## Fr4RbBr5 in Immm
HSEsol results
theoretical smallest direct gap: 4.879 eV

## (001)-oriented SrH4N2 surface in I41/amd, 10.9 Å thick film
PBEsol+D3(BJ) results
theoretical smallest direct gap: 2.088 eV

## (100)-oriented KPdH surface in Cmcm, 5.4 Å thick film
DFT (LDA) results
theoretical smallest direct gap: 0.985 eV

## (010)-oriented Ta2SnO6 surface in C2/m, 5.8 Å thick film
DFT-r2SCAN results
theoretical smallest direct gap: 3.053 eV